TASK gives a cadmium atom occupying a scandium lattice site in rhombohedral Ni2ScAsO6 in R3, rhombohedral (on 1 of 4 sublattice sites) (remark: doubtful: the moment doesn't fit the electron count, so bands are partly filled on this k-mesh) a net magnetic moment of the simulation cell (spin only) of 0.890 μ_B and a largest local spin magnetic moment μ_spin of 1.651 μ_B. r2SCAN gives a zirconium atom occupying an actinium lattice site in orthorhombic ScAcO3 in Imma, orthorhombic (on 1 of 8 sublattice sites) a net magnetic moment of the simulation cell (spin only) of 1 μ_B. r2SCAN gives a cadmium atom occupying a gallium lattice site in monoclinic AlGaSc2N4 in Pm, monoclinic (on 1 of 4 sublattice sites) a net magnetic moment of the simulation cell (spin only) of 1 μ_B and a largest local spin magnetic moment μ_spin of 0.460 μ_B. r2SCAN+rVV10 gives an arsenic atom occupying a tungsten lattice site (5-fold site) in alpha-W2La2O9 (on 1 of 4 sublattice sites) a net magnetic moment of the simulation cell (spin only) of 1 μ_B and a largest local spin magnetic moment μ_spin of 0.537 μ_B. PBEsol gives Nb substituting for In in InN in F-43m (1 in 16) (remark: doubtful) a net magnetic moment of the simulation cell (spin only) of 0.406 μ_B and a largest local spin magnetic moment μ_spin of 0.029 μ_B. r2SCAN predicts that a tungsten atom occupying a tantalum lattice site in rhombohedral Ta2Ba3O8 in R-3m, rhombohedral (on 1 of 4 sublattice sites) has a net magnetic moment of the simulation cell (spin only) of 1 μ_B. r2SCAN predicts that a manganese atom occupying an aluminum lattice site in AlN (aluminum nitride) (on 1 of 36 sublattice sites) has a net magnetic moment of the simulation cell (spin only) of 4 μ_B and a largest local spin magnetic moment μ_spin of 3.297 μ_B. r2SCAN+rVV10 predicts that Al substituting for Fe in PdFeCl4 in I-4 (1 in 4) has a net magnetic moment of the simulation cell (spin only) of 11 μ_B and a largest local spin magnetic moment μ_spin of 3.702 μ_B. r2SCAN+rVV10 predicts that a rhenium atom occupying a mercury lattice site in tiemannite (mercuric selenide) (on 1 of 16 sublattice sites) (remark: doubtful: the moment doesn't fit the electron count, so bands are partly filled on this k-mesh) has a net magnetic moment of the simulation cell (spin only) of 0.749 μ_B and a largest local spin magnetic moment μ_spin of 0.179 μ_B. PBEsol predicts that a copper atom occupying a nickel lattice site (site 1 of 3) in orthorhombic Ni3PtCoFe3 in Fmmm, orthorhombic (doped with 16.7% copper) (remark: doubtful) has a net magnetic moment of the simulation cell (spin only) of 23.18 μ_B. PBEsol predicts that a tungsten atom occupying a magnesium lattice site (site 1 of 2) in orthorhombic Mg3V2O8 (magnesium orthovanadate) in Cmce, orthorhombic (on 1 of 6 sublattice sites) (remark: doubtful: the moment doesn't fit the electron count, so bands are partly filled on this k-mesh) has a net magnetic moment of the simulation cell (spin only) of 2.787 μ_B and a largest local spin magnetic moment μ_spin of 0.717 μ_B. LDA+U predicts that an oxygen atom occupying a fluorine lattice site (site 6 of 6) in a sheet of V2CuF12 (doped with 2.08% oxygen) has a net magnetic moment of the simulation cell (spin only) of 5 μ_B and a largest local spin magnetic moment μ_spin of 1.013 μ_B. PBEsol+D3 gives a neutral Li vacancy (site 2 of 2) in Li3AlGa2O6 in C2/m (36-atom cell) a net magnetic moment of the simulation cell (spin only) of 0.993 μ_B and a largest local spin magnetic moment μ_spin of 0.070 μ_B. r2SCAN predicts that a rhodium atom occupying a cobalt lattice site in monoclinic CoAgF4 in P2/m, monoclinic (on 1 of 4 sublattice sites) has a net magnetic moment of the simulation cell (spin only) of 4.056 μ_B and a largest local spin magnetic moment μ_spin of 3.106 μ_B. PBEsol+SOC predicts that a nickel atom occupying a copper lattice site in hexagonal Ga2CuAuO4 in P-6m2, hexagonal (on 1 of 4 sublattice sites) has a net magnetic moment of the simulation cell (spin only) of 0.975 μ_B, a largest local spin magnetic moment μ_spin of 0.674 μ_B and a maximum absolute site-resolved orbital moment m_orb of 0.239 μ_B. MS-PBEl predicts that a bromine atom occupying a tellurium lattice site (next to 2 Mo and 1 Re) in orthorhombic ReVMo2Te8 in Pmm2, orthorhombic (doped with 12.5% bromine) (remark: doubtful) has a net magnetic moment of the simulation cell (spin only) of 0.820 μ_B. PBEsol gives Se substituting for Cl in Cs2NaUCl6 in Fm-3m (16.7% Se) a net magnetic moment of the simulation cell (spin only) of 2 μ_B and a largest local spin magnetic moment μ_spin of 1.881 μ_B. vdW-DF2 gives a neutral O vacancy (site 1 of 7) in Na2Ti6O13 in C2/m (42-atom cell) a net magnetic moment of the simulation cell (spin only) of 1.999 μ_B and a largest local spin magnetic moment μ_spin of 0.477 μ_B. r2SCAN predicts that a tin atom occupying an arsenic lattice site in tetragonal MgCaK2As2 in P-4m2, tetragonal (on 1 of 8 sublattice sites) has a net magnetic moment of the simulation cell (spin only) of 1 μ_B and a largest local spin magnetic moment μ_spin of 0.374 μ_B. r2SCAN predicts that a rhenium atom occupying a tin lattice site in orthorhombic cadmium orthostannate (on 1 of 4 sublattice sites) has a net magnetic moment of the simulation cell (spin only) of 2.938 μ_B. PBEsol predicts that a nitrogen atom occupying an oxygen lattice site (site 2 of 2) in trigonal Cu2YLaO4 in P-3m1, trigonal (on 1 of 16 sublattice sites) has a net magnetic moment of the simulation cell (spin only) of 1 μ_B and a largest local spin magnetic moment μ_spin of 0.291 μ_B. r2SCAN predicts that a neutral germanium vacancy (site 1 of 2) in orthorhombic SnSiGe2 in Pmc21, orthorhombic (32 atoms per supercell) (remark: doubtful: the moment doesn't fit the electron count, so bands are partly filled on this k-mesh) has a net magnetic moment of the simulation cell (spin only) of 0.751 μ_B and a largest local spin magnetic moment μ_spin of 0.237 μ_B. HSE12s predicts that Al substituting for Ge in Cu2FeGeSe4 in Fmm2 (1 in 4) has a net magnetic moment of the simulation cell (spin only) of 0.041 μ_B and a largest local spin magnetic moment μ_spin of 3.551 μ_B. r2SCAN predicts that a bismuth atom occupying a tin lattice site in monoclinic SnCdCu2S3Se in Cm, monoclinic (on 1 of 4 sublattice sites) (remark: doubtful: the moment doesn't fit the electron count, so bands are partly filled on this k-mesh) has a net magnetic moment of the simulation cell (spin only) of 0.872 μ_B and a largest local spin magnetic moment μ_spin of 0.095 μ_B.